Calculated properties

r2SCAN, from the elastic constants predicts that Sr2(CO3)(SeO3) (Pm, monoclinic) has a longitudinal sound speed of a polycrystal of 4.85 km/s, a shear sound speed of a polycrystal of 2.67 km/s and a Debye temperature from the elastic constants of 358 K.
r2SCAN, from the elastic constants gives PtGeS (Pmn2_1, orthorhombic) a longitudinal sound speed of a polycrystal of 5.07 km/s, a shear sound speed of a polycrystal of 2.80 km/s and a Debye temperature from the elastic constants of 352 K.